rVV10 run on In3Ga3STe5 (Cm), two-dimensional structure, 2-layer finished: calculated band gap = 0.81 eV
WC run on MgAs2O6 (P-31m), neutral vacancy on the As sublattice, 27-atom supercell finished: total spin magnetic moment of the cell = 5 μ_B, largest local spin magnetic moment μ_spin = 0.644 μ_B
HISS run on K2CdSnS4 (C2), (100)-oriented surface, 17.7 Å slab finished: EA = 3.41 eV
PET-OMat-S (machine-learned potential) run on VSn2TaTe8 (P2/m) (remark: doubtful: it includes the strain energy of another functional's geometry) finished: ΔE_f = -0.21 eV/atom
r2SCAN+D3(BJ)-ATM run on triniobium octabromide (Nb3Br8) (P-3m1), two-dimensional structure, 2-layer finished: density of states N(E) averaged over approximately E_F ± 0.2 eV = 0.492 states/eV per atom
r2SCAN+rVV10 run on NaCrSe2 (R3m) finished: calculated band gap = 0.98 eV
r2SCAN meta-GGA run on Sr4SbBr5 (C2/m), neutral vacancy on the Br sublattice (site 3 of 3), 30-atom supercell finished: total spin magnetic moment of the cell = 1 μ_B, largest local spin magnetic moment μ_spin = 0.060 μ_B
HSE12s run on V2CoPd (P4/mmm) finished: calculated band gap = 0.00 eV
HSE06 hybrid DFT run on CsRb4F5 (C2/m), (100) surface, 17.4 Å film finished: surface energy σ = 0.42 J m⁻²
DFT (PBEsol) run on Na2AuCoO4 (Amm2), (010)-oriented surface, 5.4 Å slab (remark: not the ground state) finished: magnetic moment per atom = 0.25 Bohr magnetons per atom
r2SCAN meta-GGA run on Zr4NbGa3 (I4/mcm) finished: lattice parameter a = 10.77 Å, c = 5.305 Å, mass density = 7.194 g/cm³, mean distance to the closest neighbouring atom = 2.777 Å, mean bond length at the Nb site for 6-fold coordination = 2.719 Å
DFT (PBEsol) run on SrIrGe3 (I4mm), neutral Ge vacancy (5-fold site), 25-atom cell, from the pure elements finished: formation enthalpy = 2.15 eV